First-principles data

r2SCAN+rVV10 run on Ba2BiInS5 (space group Cmc21) finished: mass density = 5.15 g/cm^3, signed distance to the hull of all other phases (positive above) = -21 meV atom⁻¹, cohesive energy per atom = 4.30 eV per atom; vs experimental value: density = 5.118 g/cm³ (single crystal, 293 K, X-ray density, single-crystal X-ray diffraction)
r²SCAN run on CuFeS2 (copper iron disulfide) (space group P41212) finished: mass density = 4.08 g/cm^3, signed distance to the hull of all other phases (positive above) = 27 meV atom⁻¹, cohesive energy per atom = 4.13 eV per atom; vs experimental value: CuFeS2 (I-42d): density = 4.2 g/cm³
GGA-PBE run on LiLuO2 (space group R-3m) finished: mass density = 7.51 g/cm^3, cohesive energy per atom = 5.85 eV per atom
r²SCAN run on LaOsIrP (space group P4/nmm) finished: mass density = 11.63 g/cm^3, cohesive energy per atom = 6.11 eV per atom, N(EF) = 0.64 per eV per atom
r2SCAN+U run on Ni4Ta2O9 (space group Pbcn) finished: mass density = 7.71 g/cm^3, signed distance to the hull of all other phases (positive above) = 13 meV atom⁻¹
r²SCAN run on NdZn2 (space group Imma) finished: mass density = 7.22 g/cm^3, signed distance to the hull of all other phases (positive above) = -45 meV atom⁻¹, N(EF) = 0.82 per eV per atom
r²SCAN run on KNaPdTe2 (space group Imm2) finished: mass density = 4.63 g/cm^3, signed distance to the hull of all other phases (positive above) = 40 meV atom⁻¹
r²SCAN run on zircon-type scandium(III) phosphate finished: mass density = 3.69 g/cm^3, signed distance to the hull of all other phases (positive above) = -152 meV atom⁻¹, cohesive energy per atom = 6.29 eV per atom; vs experimental value: density = 3.7 g/cm³ (tetragonal)